{"formula": "Pd2Pt2Ni4SiGe3", "sg": "Pm", "xc": "N12", "remark": "doubtful: it includes the strain energy of another functional's geometry", "ΔE_mix vs. P21/m PdPtNi2Ge2 and P21/m PdPtNi2Si2 [meV per atom]": -2.085}